Calculated properties

WRuCoNi (space group Pmmm), +2% equibiaxial strain in (001)
functional: PET-OMat-S (machine-learned potential)
remark: without LO-TO splitting
ω_max(Γ): 241 cm⁻¹

Mg₃HgS₄ (space group P4̄3m), +1% equibiaxial strain in (110)
functional: PBEsol+D4
remark: without LO-TO splitting
ω_max(Γ): 348 cm⁻¹

YCuSnSe₂S (space group Cc), (100) in-plane biaxial strain of +2.4%, no out-of-plane cell relaxation
functional: DFT (r2SCAN)
remark: without LO-TO splitting
ω_max(Γ): 267 cm⁻¹

SnBi3 (space group R-3m)
functional: DFT (PBEsol)
remark: without LO-TO splitting
ω_max(Γ): 85 cm⁻¹

Ti₃Co₂Ir₃ (space group P6̄2m)
functional: DFT (r2SCAN)
remark: without LO-TO splitting
ω_max(Γ): 286 cm⁻¹

L12 TiRh₃, uniaxial strain ∥ [001]: -1.5%
functional: PET-OMAD-S (machine-learned potential)
remark: without LO-TO splitting
ω_max(Γ): 228 cm⁻¹

InGa₅P₅Sb (space group P3m1)
functional: DFT (r2SCAN)
remark: without LO-TO splitting
ω_max(Γ): 377 cm⁻¹

ScHfTaO₆ (space group P4₂nm), uniaxial strain ∥ [100]: +3%
functional: DFT (r2SCAN)
remark: without LO-TO splitting
ω_max(Γ): 825 cm⁻¹